Calculated properties

| formula | case | method | remark | result |
|---|---|---|---|---|
| the reaction CH3C(O)CHCHCHCH* → CH3C(O)CHCHCHC* + H* on Ru(0001) | - | rev-vdW-DF2 | not checked against measurements | reaction energy E_rxn, non-interacting separate adsorbates -0.35 eV |
| CH₃C(N)CH₂O* → CH₃C(CH₂)N* + O* on Cu(111) | - | RPBE//rev-vdW-DF2 | not checked against measurements | reaction energy E_rxn, non-interacting separate adsorbates 0.70 eV |
| the reaction Ta(CH3O)2(NH)* → Ta(CH3OH)(CH3O)N* on N-terminated ε-TaN(10-11) | - | optB88-vdW//rev-vdW-DF2 | this method puts whole depositions too far uphill | reaction energy E_rxn, non-interacting separate adsorbates 1.35 eV |
| clean (101̄0) facet of GaN | etch step HBr(g) → Br (on 1 Ga) + H (on 1 N) (HBr splitting its H-Br bond, starting over Ga and N), 0.99 nm² surface cell | rev-vdW-DF2//r²SCAN+rVV10 | not checked against measurements | ΔE_rxn from isolated reactants to product -3.04 eV |
| reaction Al(acac)(CH3)* → Al(CH3)* + acac* on Rh(211) | acac: acetylacetonate | r²SCAN+rVV10//rev-vdW-DF2 | this method puts whole depositions too far uphill; the slab's lower magnetic state isn't used | reaction energy E_rxn, non-interacting separate adsorbates 0.56 eV |
| CH₂C(O)CHC(CH₂)O* → CH₂C(O)CHC(CH)O* + H* on Mo(111) | - | r²SCAN+rVV10//rev-vdW-DF2 | not checked against measurements | reaction energy E_rxn, non-interacting separate adsorbates 0.00 eV |
| reaction AlH(CH₃)₂Cl* → AlH(CH₃)Cl* + CH₃* on Al-terminated γ-TiAl(110) | - | optB88-vdW//rev-vdW-DF2 | this method puts whole depositions too far uphill; a bond is so stretched that an adsorbate may be little more than its pieces | reaction energy E_rxn, non-interacting separate adsorbates -0.07 eV |
| bare W(110) | reaction AlMe2(OiPr) → AlMe(OiPr)* + Me* (AlMe2(OiPr) = isopropoxodimethylaluminium) at a full inhibitor layer of acetic acid (bound by AcOH → C2H3O2* + ½ H2; 7.4 per nm²), less one molecule per cell,, 1.48 nm² cell | r²SCAN+rVV10 | not checked against measurements; the inhibitors move aside, over an unknown barrier | energy change of reaction from isolated reactants to adsorbed products -0.83 eV |
| reaction TiF* → Ti* + F* on Si-terminated C54-TiSi2(111) precovered with 8.8 Si per nm² | surface cell area 1.36 nm² | optB88-vdW//rev-vdW-DF2 | this method puts whole depositions too far uphill | reaction energy E_rxn, non-interacting separate adsorbates 0.75 eV |
| a-HfO₂ (6.7 OH/nm²) | reaction O-H* + Hf(NMe2)4 → O-Hf(NMe2)3* + HNMe2 (Hf(NMe2)4 = tetrakis(dimethylamido)hafnium) at a full inhibitor layer of hexanethiol (bound by HexSH + OH* → C6H13S* + H2O; 4.2 per nm²), less one molecule per cell,, 1.19 nm² supercell | HSE06-D3(BJ)//r²SCAN+rVV10 | not checked against measurements; one patch of a glass that a learned potential made; the separated products may be too high | reaction energy between isolated reactants and isolated products -0.07 eV |
| decomposition of adsorbed C₂H₂ to adsorbed CHC and adsorbed H on the silicon-terminated (101̄1) face of hexagonal MoSi₂ | - | r²SCAN+rVV10//rev-vdW-DF2 | not checked against measurements | reaction energy E_rxn, non-interacting separate adsorbates 0.05 eV |
| amorphous SiO₂ with a methylated surface, used as a model of SiOCH, having 2.8 Si-CH₃ and 1.4 OH per square nanometer | reaction [C8H17O3P]H* + Ru(EtCp)2 → [C8H17O3P]Ru(EtCp)* + EtCpH (Ru(EtCp)2 = bis(ethylcyclopentadienyl)ruthenium) at a full inhibitor layer of octylphosphonic acid (bound by OctPO3H2 + OH* → PC8H18O3* + H2O; 0.7 per nm²), 1.45 nm² supercell | r²SCAN+rVV10 | not checked against measurements; one patch of a glass that a learned potential made; the separated products may be too high; the slab may have a lower form | reaction energy between isolated reactants and isolated products 1.96 eV |
| dimerized Si(100)-(2×1) with one terminal Si-F bond per dimer atom | etch step (*Si)SiF3 + H2O(g) → *SiH + SiF3(OH)(g) (H2O breaking the last Si-Si back bond; once the site has reacted with 2 F2), 1.18 nm² surface cell | HSE06-D3(BJ)//r²SCAN+rVV10 | not checked against measurements; may include the relief of strain in an etched pit | ΔE_rxn with reactants and products at infinite separation -1.10 eV; reaction energy ΔEr (free reactants to adsorbed products, desorption excluded) -1.58 eV; desorption energy E_des of the volatile product 0.47 eV |
| Ir(111) clean surface | reaction MoO2Cl* → MoO2* + Cl* (further dissociation; following MoO2Cl2 → MoO2Cl* + Cl*; the grafted Mo is bonded to three Ir of the surface), 1.02 nm² surface cell | r²SCAN+rVV10 | not checked against measurements | ΔE_rxn 0.46 eV; energy of reaction to the product, lowest-energy site found 0.40 eV |
| Cu2O(100) with 5.6 bridging OH per nm² (a model of copper's native oxide) | reaction O-H* + Ru(EtCp)(NC4H4) → O-Ru(NC4H4)* + EtCpH (Ru(EtCp)(NC4H4) = (ethylcyclopentadienyl)(pyrrolyl)ruthenium), 1.43 nm² cell | r²SCAN+rVV10 | not checked against measurements | energy change of reaction from isolated reactants to adsorbed products 0.32 eV; reaction energy between isolated reactants and isolated products 1.15 eV; E_des of the gaseous product 0.83 eV |
| TiN(100) (clean surface) | reaction [C2H2N3]* + MoO2Cl2 → Cl* + [C2H2N3]MoO2Cl* at a full inhibitor layer of 1,2,4-triazole (bound by triazole → C2H2N3* + ½ H2; 5.6 per nm²), less one molecule per cell,, 1.78 nm² supercell | r²SCAN+rVV10 | not checked against measurements; in the adsorbed product the ligand only bridges to the surface | energy change of reaction from isolated reactants to adsorbed products -2.61 eV |
| reaction Zr(N(CH3)2)4* + H* → Zr(N(CH3)2)3* + HN(CH3)2* on Si-terminated ZrSi2(021) (axes c < a < b) | - | optB88-vdW//rev-vdW-DF2 | this method puts whole depositions too far uphill | reaction energy E_rxn, non-interacting separate adsorbates 0.04 eV |
| the reaction SiBr3I* → SiBr2I* + Br* on Si-terminated NbSi2(10-12) | - | optB88-vdW//rev-vdW-DF2 | not checked against measurements | reaction energy E_rxn, non-interacting separate adsorbates -1.48 eV |
| CH₃N(CH)CH₂CH₂N(CH₂)CH₃(ads) → CH₃N(C)CH₂CH₂N(CH₂)CH₃(ads) + H(ads) on CoAl(110) with mixed Al/Co termination | - | r²SCAN+rVV10//rev-vdW-DF2 | not checked against measurements; the slab's lower magnetic state isn't used | reaction energy E_rxn, non-interacting separate adsorbates -1.43 eV |
| reaction iPr-dad* → CH3CH(CH3)NCHCHNC(CH3)CH3* + H* on Ni/Si-terminated NiSi(111) | iPr-dad: 1,4-diisopropyl-1,4-diazabutadiene | r²SCAN+rVV10//rev-vdW-DF2 | not checked against measurements; the surface itself rearranges | reaction energy E_rxn, non-interacting separate adsorbates 0.12 eV |
| SiO* + * → O* + Si* on Si-terminated tetragonal WSi₂(112), with * a surface site | - | rev-vdW-DF2 | not checked against measurements; the surface itself rearranges | reaction energy E_rxn, non-interacting separate adsorbates 0.03 eV |
| amorphous Si₃N₄ with surface densities of 4.3 NH₂ and 4.3 NH per nm² | reaction N-H* + SiMe2Cl2 → N-SiMe2Cl* + HCl (SiMe2Cl2 = dichlorodimethylsilane), 1.16 nm² supercell | rev-vdW-DF2//r²SCAN+rVV10 | not checked against measurements; its edge-sharing tetrahedra may be unusually reactive; one patch of a glass that a learned potential made; other bonds change too; the slab has a lower form | reaction energy between isolated reactants and isolated products -0.20 eV |
| the reaction Pt(CH2CHCH2)(CH2CCH2)* → Pt(CH2CHCH2)* + CH2CCH2* on Pt(111) | - | optB88-vdW//rev-vdW-DF2 | this method puts whole depositions too far uphill | reaction energy E_rxn, non-interacting separate adsorbates 0.00 eV |
| clean Si(001)-(2×1) with its surface layer replaced by Ge | reaction Ga (second layer) + Ge (top layer) → Ga (top layer) + Ge (second layer) (direct exchange between the top two layers; the two bonded atoms swap places directly, with no adatom or vacancy to help), 2.36 nm² surface cell | RPBE//r²SCAN+rVV10 | not checked against measurements | ΔE_rxn -0.73 eV; energy of reaction to the product, lowest-energy site found -0.46 eV |